Simulation summary

formula  space group  system  functional  remark  result
KNiAu3C6N6  P312, #149  -  PBEsol+DMFT  -  maximum PM-phase persistent d-shell moment 1.794 μ_B; largest instantaneous d-shell magnetic moment 1.865 μ_B
SrCuCrAs2  I-4m2, #119  Ba_Sr defect, 1 in 5  PBEsol+DMFT  -  maximum PM-phase persistent d-shell moment 3.203 μ_B; largest instantaneous d-shell magnetic moment 3.540 μ_B
Hf2Co12P7  P-6, #174  -  PBEsol+DMFT  -  maximum PM-phase persistent d-shell moment 0.431 μ_B; largest instantaneous d-shell magnetic moment 1.444 μ_B
half-Heusler ZrNiBi  -  -  PBEsol+DMFT  -  maximum PM-phase persistent d-shell moment 0.032 μ_B; largest instantaneous d-shell magnetic moment 0.967 μ_B; m*/m_band 1.064
Mn2CoSn  F-43m, #216  -  PBEsol+DMFT  -  maximum PM-phase persistent d-shell moment 3.101 μ_B; largest instantaneous d-shell magnetic moment 3.350 μ_B
Mn2CoGe  F-43m, #216  -  PBEsol+DMFT  -  maximum PM-phase persistent d-shell moment 3.316 μ_B; largest instantaneous d-shell magnetic moment 3.520 μ_B
TiAlCl6  R-3  -  PBEsol+DMFT  -  maximum PM-phase persistent d-shell moment 0.993 μ_B; largest instantaneous d-shell magnetic moment 1.389 μ_B
trimanganese silicide (Mn3Si)  Fm-3m, #225  -  PBEsol+DMFT  -  maximum PM-phase persistent d-shell moment 2.243 μ_B; largest instantaneous d-shell magnetic moment 2.712 μ_B
delafossite AgAlO2  R-3m  Cr substituting for Ag, 7.69% Cr  PBEsol+DMFT  -  maximum PM-phase persistent d-shell moment 4.621 μ_B; largest instantaneous d-shell magnetic moment 4.663 μ_B
Pd4Ni5  I4/mmm, #139  neutral V_Ni defect (next to 8 Ni and 4 Pd), 27-atom cell  PBEsol+DMFT  -  maximum PM-phase persistent d-shell moment 0.613 μ_B; largest instantaneous d-shell magnetic moment 1.054 μ_B
SrCuMnSe3  Cmcm  -  PBEsol+DMFT  -  maximum PM-phase persistent d-shell moment 4.176 μ_B; largest instantaneous d-shell magnetic moment 4.261 μ_B
WMo3S6Te2  P3m1, #156  -  PBEsol+DMFT  -  maximum PM-phase persistent d-shell moment 0.028 μ_B; largest instantaneous d-shell magnetic moment 1.755 μ_B
CdMn2Br6  C2/m, #12  isolated sheet, 2 layers  PBEsol+DMFT  -  maximum PM-phase persistent d-shell moment 4.872 μ_B; largest instantaneous d-shell magnetic moment 4.885 μ_B
CoAg  P3m1  -  PBEsol+DMFT  -  maximum PM-phase persistent d-shell moment 1.157 μ_B; largest instantaneous d-shell magnetic moment 1.735 μ_B; m*/m_band 3.032
Al4Ti3C6  R-3m, #166  O_C defect (next to 3 Al and 3 Ti), 16.7% O  PBEsol+DMFT  -  maximum PM-phase persistent d-shell moment 0.138 μ_B; largest instantaneous d-shell magnetic moment 1.563 μ_B
Fe2CrCSn  P4/mmm, #123  Mn_Cr defect, 25% Mn  PBEsol+DMFT  -  maximum PM-phase persistent d-shell moment 1.293 μ_B; largest instantaneous d-shell magnetic moment 2.266 μ_B
molybdic anhydride-II  -  Ru_Mo defect, 1 in 8  PBEsol+DMFT  -  maximum PM-phase persistent d-shell moment 1.345 μ_B; largest instantaneous d-shell magnetic moment 1.989 μ_B
Sr2MnFeO6  P4/mmm, #123  neutral B_i defect, 40-atom cell  PBEsol+DMFT  -  maximum PM-phase persistent d-shell moment 4.247 μ_B; largest instantaneous d-shell magnetic moment 4.336 μ_B
FeIrMnGa  F-43m  -  PBEsol+DMFT  -  maximum PM-phase persistent d-shell moment 2.882 μ_B; largest instantaneous d-shell magnetic moment 3.230 μ_B
Cr8Co  I4/mmm, #139  neutral C_i defect, 27-atom cell  PBEsol+DMFT  -  maximum PM-phase persistent d-shell moment 0.614 μ_B; largest instantaneous d-shell magnetic moment 1.972 μ_B
CaMgS2  -  thin (001)-oriented layer, about 8 Å thick (on the ordered crystal's own axes), with Cu for the outermost Mg  PBEsol+DMFT  -  maximum PM-phase persistent d-shell moment 0.013 μ_B; largest instantaneous d-shell magnetic moment 0.305 μ_B; m*/m_band 1.001
Pd3Te2  R32, #155  -  PBEsol+DMFT  -  maximum PM-phase persistent d-shell moment 0.024 μ_B; largest instantaneous d-shell magnetic moment 0.736 μ_B; m*/m_band 1.040
A15 Nb3Si  -  Mn_Si defect, 25% Mn  PBEsol+DMFT  -  maximum PM-phase persistent d-shell moment 0.670 μ_B; largest instantaneous d-shell magnetic moment 2.341 μ_B
Ru3Co4Ge2Si2  P3m1, #156  Fe_Ru defect (7-fold site), 1 in 9  PBEsol+DMFT  -  maximum PM-phase persistent d-shell moment 1.360 μ_B; largest instantaneous d-shell magnetic moment 2.125 μ_B
RuCu3O6  R-3, #148  Rh_Ru defect (site 1 of 2), 1 in 4  PBEsol+DMFT  -  maximum PM-phase persistent d-shell moment 1.504 μ_B; largest instantaneous d-shell magnetic moment 2.189 μ_B
AgCu3V4O12  Im-3  -  PBEsol+DMFT  -  maximum PM-phase persistent d-shell moment 0.613 μ_B; largest instantaneous d-shell magnetic moment 1.553 μ_B
MnCo4Al3  R-3m  -  PBEsol+DMFT  -  maximum PM-phase persistent d-shell moment 3.316 μ_B; largest instantaneous d-shell magnetic moment 3.521 μ_B
LaNiAs2  P4/nmm, #129  (100) facet, 7.9 Å film  PBEsol+DMFT  -  maximum PM-phase persistent d-shell moment 0.144 μ_B; largest instantaneous d-shell magnetic moment 1.016 μ_B; m*/m_band 1.281
cobalt metal (Co)  Fm-3m, #225  W_Co defect, 1 in 27  PBEsol+DMFT  -  maximum PM-phase persistent d-shell moment 0.780 μ_B; largest instantaneous d-shell magnetic moment 1.638 μ_B
chalcopyrite ZnGeAs2  I-42d  Ni substituting for Zn, 10% Ni  PBEsol+DMFT  -  maximum PM-phase persistent d-shell moment 0.354 μ_B; largest instantaneous d-shell magnetic moment 0.982 μ_B
barium manganese tungstate (Ba2MnWO6)  I4/mmm, #139  S_O defect, 1 in 18  PBEsol+DMFT  not the ground state  maximum PM-phase persistent d-shell moment 4.780 μ_B; largest instantaneous d-shell magnetic moment 4.803 μ_B
Ta2PdS6  C2/m  Ge substituting for S (site 3 of 3), 1 in 18  PBEsol+DMFT  -  maximum PM-phase persistent d-shell moment 0.000 μ_B; largest instantaneous d-shell magnetic moment 0.855 μ_B